lanthanum hafnium zirconium oxide (La2HfZrO7) (Imma); PBE; mass density 6.869 g/cc; nearest-neighbor distance averaged over all atoms 2.172 Å; cell length a 7.666 Å; cell length b 7.671 Å; lattice constant c 10.85 Å; average distance between Zr and its 6 nearest neighbours 2.115 Å
Sr2HfZrO6 (I4/m), Y substituting for Sr, 1 in 6; PBEsol; substitution energy 1.44 eV
manganese boride (MnB), thin (001)-oriented layer, thickness ≈ 8 Å, Cr substituted for the outermost Mn; r²SCAN; near-Fermi-level density of states (DOS, window half-width ≈ 0.2 eV) 0.486 states/eV per atom; spin polarization around the Fermi energy -7.52 %; maximum site-projected spin moment 2.460 μ_B
indium aluminum gallium arsenide (In4AlGaAs6) (Cm); PET-MAD-S 1.6+D3(BJ) (machine-learned potential); V/N 26.0 Å³/atom
ordered HfS1.5Se0.5 (Cm); r²SCAN+rVV10 (remark: doubtful: it includes the strain energy of another functional's geometry); ΔH_f -1.80 eV per atom
intermetallic MgLiBi (F-43m); PET-OMat-S (machine-learned potential); ΔH_f -0.25 eV per atom
6R-TaS2 (R3m), sheet, 1 layer; PBE+D3(BJ); calculated band gap 0.00 eV
wurtzite GaP, (11-20) facet, 7.8 Å thick layer; PBE; surface energy per unit area 0.64 J m-2 [observed: GaP (F-43m): surface energy 0.94 J/m² ((110) face, fracture energy, fracture experiments)]
PbFBr (P4/nmm); PBE; calculated width of the largest electronic gap close to E_F 2.574 eV; calculated HOMO-LUMO gap 2.574 eV
intermetallic YHg (Pm-3m), (110) facet, 13.0 Å thick layer; r²SCAN; work function 3.66 eV
zinc-blende AlAs (F-43m), (110) facet, 12.2 Å thick layer; r²SCAN+rVV10; calculated smallest valence-to-conduction band gap at the same k-point 1.921 eV [observed: bulk AlAs (F-43m): smallest direct gap 3.0 eV (298 K)]
cesium hafnium chloride (Cs2HfCl6) (Fm-3m), substitutional Te impurity at the Cl site, 1/24 substitution; PBE; substitution energy 3.46 eV
RuNiSi4 (P4/mmm); SevenNet-l3i5 (machine-learned potential) (remark: doubtful: it relaxed to a cell whose proportions differ from the given one's by over 8%); shear modulus (VRH average) 26.29 GPa; Hill Young's modulus E_H 74.83 GPa; c11 184.3 GPa; c12 161.2 GPa; c13 148.1 GPa; c33 179.7 GPa
trigonal Te (P3_221), neutral O interstitial, 27-atom supercell, elemental reference states; SevenNet-l3i5 (machine-learned potential) (remark: doubtful: it includes the strain energy of another functional's geometry); E_f -0.32 eV
Al5GaAs6 (P31m); PBE; calculated smallest valence-to-conduction band gap at the same k-point 1.351 eV
ordered In0.25Ga0.25Al0.5Sb (Cm); PBEsol; calculated band gap 0.38 eV